Compound & Space group & Case & Functional & Result \\
\hline
Al$_3$PtY & P2$_1$/m & - & DFT (r2SCAN) & field gradient Vzz (Pt) 12.4 ×10²¹ V/m²; field gradient's asymmetry (Pt) 0.37 \\
CrAc$_2$CeO$_6$ & Fm$\bar{3}$m & - & r2SCAN+U & electrons per atom (filled shells, Ce 4f) 1.3; band centre from the Fermi level (filled shells, Ce 4f) -0.93 eV \\
In$_4$IrMg & Pmma & 193Ir Mössbauer effect & DFT (r2SCAN) & quadrupole splitting (Ir) -0.60 mm/s; field gradient Vzz (Ir) -3.66 ×10²¹ V/m²; field gradient's asymmetry (Ir) 0.66 \\
BiMgBa$_2$Sb & Cmc2$_1$ & vacant Bi site (Va$_\text{Bi}$) & DD-RSH-CAM & transition level above valence band (+1/0) 1.04 eV; transition level below conduction band (+1/0) 0.21 eV \\
CaFe2O4-type La$_2$BaO$_4$ & - & antisite Ba on the La sublattice (Ba$_\text{La}$), site 4c at 0.08 0.25 0.39, in the growth that favours it most & r2SCAN with HSE06 band edges & formation energy with Fermi level at valence band top (charge 0) 1.12 eV; formation energy with Fermi level at valence band top (charge -1) 1.92 eV \\
CuFr$_2$F$_8$ & I4/mmm & - & hybrid DFT (HSE06) & calculated band gap 2.3 eV \\
Fe$_2$CoO$_4$ & Imma & - & revPBE & spin moment of Co 2.42 μB; spin moment of Fe 3.55 μB \\
Pt$_2$Ni$_7$Ca$_3$ & R$\bar{3}$m & - & DFT (r2SCAN) & field gradient Vzz (Pt) -8.07 ×10²¹ V/m²; field gradient's asymmetry (Pt) 0.00 \\